{"formula": "Cu₂SnS₃ (dicopper tin trisulfide)", "sg": "Imm2, orthorhombic", "xc": "r2SCAN", "nearest-neighbour Cu–S distance [Å]": 2.29, "nearest-neighbour Sn–S distance [Å]": 2.41}
{"formula": "La4NiAg3", "sg": "P4/mmm", "xc": "r2SCAN", "nearest-neighbour La–Ni distance [Å]": 3.09, "nearest-neighbour La–Ag distance [Å]": 3.27}
{"formula": "Ir₂MoRh", "sg": "Amm2, orthorhombic", "xc": "r2SCAN", "nearest-neighbour Rh–Ir distance [Å]": 2.69, "shortest Ir–Ir bond length [Å]": 2.70, "nearest-neighbour Mo–Ir distance [Å]": 2.70, "nearest-neighbour Mo–Rh distance [Å]": 2.70}
{"formula": "Br₈Ga₂Pd", "sg": "C2/m, monoclinic", "xc": "r2SCAN+rVV10", "nearest-neighbour Ga–Br distance [Å]": 2.27, "nearest-neighbour Pd–Br distance [Å]": 2.46}
{"formula": "Eu3Al2P4", "sg": "C2/c", "xc": "r2SCAN", "nearest-neighbour Al–P distance [Å]": 2.37, "nearest-neighbour Eu–P distance [Å]": 2.93}
{"formula": "AcCuO₆Pu", "sg": "C2, monoclinic", "xc": "r2SCAN", "nearest-neighbour Cu–O distance [Å]": 1.94, "nearest-neighbour Pu–O distance [Å]": 1.94, "nearest-neighbour Ac–O distance [Å]": 2.47}
{"formula": "InS₈Zr₅", "sg": "C2/m, monoclinic", "xc": "r2SCAN", "nearest-neighbour Zr–S distance [Å]": 2.55, "nearest-neighbour In–S distance [Å]": 3.51}
{"formula": "Au₂IrY₃Zn₃", "sg": "P6̄2m, hexagonal", "xc": "r2SCAN", "nearest-neighbour Ir–Zn distance [Å]": 2.63, "nearest-neighbour Au–Zn distance [Å]": 2.83, "nearest-neighbour Y–Ir distance [Å]": 2.86}
{"formula": "GaTaOBr4", "sg": "C2", "xc": "r2SCAN+rVV10", "nearest-neighbour Ta–O distance [Å]": 1.85, "nearest-neighbour Ta–Br distance [Å]": 2.54, "nearest-neighbour Ga–Br distance [Å]": 3.05}
{"formula": "Ba2CaCuNi2F14", "sg": "Cc", "xc": "r2SCAN+U", "nearest-neighbour Ni–F distance [Å]": 1.77, "nearest-neighbour Cu–F distance [Å]": 1.87, "nearest-neighbour Ca–F distance [Å]": 2.26, "nearest-neighbour Ba–F distance [Å]": 2.59}
{"formula": "Ba₂O₆PaY", "sg": "C2/m, monoclinic", "xc": "r2SCAN", "nearest-neighbour Pa–O distance [Å]": 2.18, "nearest-neighbour Y–O distance [Å]": 2.26, "nearest-neighbour Ba–O distance [Å]": 2.68}
{"formula": "BaTa2N4", "sg": "Cc", "xc": "r2SCAN", "nearest-neighbour Ta–N distance [Å]": 1.91, "nearest-neighbour Ba–N distance [Å]": 2.68}